Simulation summary

formula	space group	case	method	remark	result
NbS2Se2W	#156	-	GFN1-xTB (tight binding)	doubtful: it relaxed to a cell whose proportions differ from the given one's by over 8%; without LO-TO splitting	highest optical phonon frequency at Γ 403 cm^-1
Cd3Be3S5Te	P3m1	-	PET-OMat-S (machine-learned potential)	-	frequency of the lowest Γ-point optical mode (negative values denote imaginary frequencies) 16.80 cm^-1
CrGeLi2O5	#31	-	r²SCAN	-	largest local spin magnetic moment μ_spin 2.000 Bohr magnetons
V3Pb	P63/mmc	+1% biaxial strain in the (0001) plane	PBEsol	-	D(E) averaged from about 0.2 eV below to about 0.2 eV above EF 1.314 states/eV per atom; E(ε) − E(0) 1.962 meV atom⁻¹; avg. in-plane stress (+ = tension) 2.139 GPa
intermetallic CoCuAl	#216	+1.5% (111) biaxial strain	SCAN	doubtful: the cells may be in different spin or electronic states, so their differences needn't come from the stated change	net magnetic moment μ 0.54 Bohr magnetons per atom
Ge5Si6Sn	#156	-	r²SCAN	-	V/N 22.4 Å³/atom
intermetallic FePtPdNi	#47	-1.2% (001) biaxial strain	PBE	-	net magnetic moment μ 1.17 Bohr magnetons per atom
GeN4Si2	#11	+2.4% (100) biaxial strain	GFN1-xTB (tight binding)	-	V/N 12.2 Å³/atom